DFT results

Compound, Symmetry, System, Method, Remark, Result
TiTaN2, I41/amd, "Si migration by the vacancy mechanism, an ordered alloy, on N's site, paired with a vacancy of N", r2SCAN, -, Bader atomic charge of silicon in the transition-state configuration -1.22 e; m_Si at the TS 0 Bohr magnetons; defect relaxation volume in the saddle-point configuration 15.0 Å³; minimum Si-Ti distance at the transition state 2.30 Å; minimum Si-Ta distance at the transition state 2.35 Å; minimum Si-N distance at the transition state 2.95 Å
CH₃O adsorbed on ethylbenzene-precovered Mo(321) (1.2 PhEt/nm²), -, "1.67 nm² cell, PhEt: ethylbenzene", r2SCAN+rVV10//rev-vdW-DF2, the same calculation in rev-vdW-DF2 missed its lab check on clean surfaces; the clean surface's cell may differ in width, adsorption energy penalty vs. the clean surface (positive = weaker binding) 0.03 eV
"hydrated HF₂⁻ cleaving the Ge-Ge bond of Ge(OGeH₃)₂(GeH₃)-GeH₃, a cluster model of Ge under its native oxide", -, "3 additional explicit water molecules, 1 M etchant, direct pathway without adduct formation", LC-ωPBE-D3(BJ)/SMD//B3LYP-D4, this method missed its lab check; ωB97M-V's barriers for Ge and SiGe are far above those from measured etch rates, "overall free-energy barrier ΔG‡ (25 °C, largest climb from the reactants or any earlier minimum) 141.1 kJ mol⁻¹; base-10 logarithm of the per-bond Eyring rate in s⁻¹ at 25 °C and an etchant concentration of 1 mol L⁻¹ -11.9"
C, Fd-3m, "Be on C's site next to Be on C's site, charge +1, spin 1/2, about Cs symmetry, nucleus: C with 4 C at 1.54 Å, 2.45 Å from the atom with the most spin, mean of 2 alike", HSE06, -, ¹³C Fermi contact term a 14.2 MHz; b(¹³C) (where A∥ = a + 2b) 4.48 MHz; Voronoi atomic spin population ρ 0.030 electrons; integrated s spin density inside the atomic PAW sphere 0.003 electrons; spin-up minus spin-down p occupation in the atom's PAW sphere 0.021 electrons
reactant complex of the gas-phase ligand exchange Cu(dmap)2 + Zn(C2H5)2 → Cu(C2H5)(dmap) + Zn(C2H5)(dmap), -, doublet; dmap: 1-dimethylamino-2-propoxide, r2SCAN-D4//ωB97X-D3(BJ), not checked against measurements, relative enthalpy ΔH at 298 K (isolated reactants taken as zero) -66.8 kJ mol⁻¹
"initially bare rutile SnO2(110), after adsorbing 4.7 HBr per nm²", -, "removal of one surface atom as SnBr4(g), 1.29 nm² cell", r2SCAN+rVV10, not checked against measurements; an upper bound; sensitive to the slab's thickness, "energy required for removal at the least strongly held site found, any ligands being taken from the surface 5.62 eV"
Ga-Zn-O in the amorphous phase (Ga:Zn at. ratio 1:2), -, "Zn atom (bonded to 4 O; 2.93 Å from the defect) at interstitial H (charge -1; as H on metal; nearest metals Zn at 1.6 Å, Zn at 1.7 Å, Ga at 2.5 Å, Zn at 2.9 Å and Zn at 2.9 Å)", LAK on r2SCAN geometries, such values missed their lab check; a learned potential made the glass; usually not the lowest form at this charge; includes a lasting rearrangement of the glass, nuclear quadrupole coupling constant C_Q of ⁶⁷Zn 14.4 MHz
"t-HfO₂ (101) slab in vacuum (P42/nmc, 5 cation layers)", -, "indexed with a = 3.6 Å, b = 3.6 Å, c = 5.2 Å, coverage of 3 NH₃ per 45 Å² on each surface", r2SCAN on r2SCAN+rVV10 geometries, not checked against measurements; the bare film is only metastable; it may have no barrier to the lower form; only metastable, "integral adsorption energy per NH₃, starting from the uncovered film (negative for exothermic uptake) -0.946 eV"